Formula & Symmetry & System & Theory & Remark & Result \\
\hline
InGaZnO$_4$ with an amorphous structure & - & O atom (bonded to 2 In and 2 Zn; 2.75 Å from the defect) at interstitial H (charge +1; as a hydroxyl; nearest metals Zn at 2.3 Å, In at 2.5 Å, In at 2.6 Å, Ga at 2.8 Å and Zn at 3.0 Å) & DFT-r2SCAN & such values missed their lab check; a learned potential made the glass; the sign means little, as η is near 1 & ¹⁷O QCC (C_Q) -2.08 MHz; electric-field-gradient (EFG) asymmetry η 0.91 \\
1T'-molybdenum ditelluride & - & geometry optimized at the r²SCAN level, axis convention b < a < c & r2SCAN + SOC & without dispersion, so weakly bound layers or chains may lie too far apart; its Fermi surface is small, so slight doping could change this greatly & resistivity scaling figure of merit ρλ (constant-λ approximation, from orientation-averaged σ) 170 ×10⁻¹⁶ Ω m² \\
ZnSe & F-43m & Ga on Zn's site at the intrinsic stacking fault on (111), charge +1 & DFT-r2SCAN & not checked against measurements & dopant segregation energy at the site closest to the fault plane, taken from the side of the polar fault with the lower dopant energy, negative values meaning segregation is favored 0.003 eV; dopant segregation energy at the most favorable site near the fault, taken from the side of the polar fault with the lower dopant energy, negative values meaning segregation is favored -0.003 eV \\
native cobalt oxide, modelled as wurtzite CoO(0001) with 5.7 bridging OH/nm² & - & tetrakis(dimethylamido)hafnium adsorbed on a full inhibitor layer of aniline (bound by aniline + OH* → C6H6N* + H2O; 3.6 per nm²), less one molecule per cell,, 1.40 nm² periodic slab model & transition-state theory on optB88-vdW//r2SCAN+rVV10 & not checked against measurements; this method nearly closes the oxide's gap; with estimated vibrations & Arrhenius activation energy for molecular desorption (250 °C) 1.12 eV; log10 of the molecular desorption rate constant in s⁻¹ at 150 °C 5.7; log10 of the molecular desorption rate constant in s⁻¹ at 250 °C 8.3; log10 of the molecular desorption rate constant in s⁻¹ at 350 °C 10.0 \\
β-Si$_3$N$_4$(0001) with a mixed termination of 6.0 OH nm⁻² and 6.0 NH nm⁻² & - & etch step (*N)2(*NH)Si(OH) + HF(g) → (*N)2(*NH)SiF + H2O(g) (HF replacing OH, with a neighbouring group of the surface as the proton's relay), lateral cell size: 1.50 nm² & HSE06-D3(BJ)//r2SCAN+rVV10 with a ωB97M-V cluster correction & r2SCAN+rVV10 missed its lab check on barriers; a higher saddle may lie on the way; the saddle covers only a later part of the step; the surface is metastable, as it has a lower form & reaction barrier measured from the adsorbed initial state 1.89 eV; barrier height relative to the separated reactants 1.37 eV \\
monoclinic HfO$_2$ ($\bar{1}$11) surface after fluorination (18.3 × 10¹⁴ F atoms/cm²) & - & surface Hf atom (bonded to 3 O and 4 F; 2.2 Å below the surface's top heavy atom; one of 3 alike) & r2SCAN on r2SCAN+rVV10 geometries & the surface is metastable, as it has a lower form & ground-state q$_{Bader}$(Hf) 2.70 e; Bader charge on Hf in the core-hole state, including the charge of the hole 2.89 e \\
LaF3(0001) & - & reaction La* + F* + Ga(NMe2)3(g) → La(NMe2)* + GaF(NMe2)2(g) at a top La atom (originally bonded to 9 F), 1.33 nm² cell & ωB97M-V//r2SCAN+rVV10 & not checked against measurements & ligand-uptake reaction energy 1.05 eV \\
rutile magnesium fluoride & - & $\mathrm{Si_{i}}$, under the most favourable growth conditions for the dopant, Δμ_Si = 0 eV relative to the elemental phase & r2SCAN with HSE06 band edges & a lower state may be missing; an unsure finite-size correction; the guest may have taken a host atom's site; not checked against measurements & E$_f$(q = +2, E$_F$ = E$_{VBM}$) -5.45 eV; energy of defect formation with the Fermi level at the gap centre 4.02 eV \\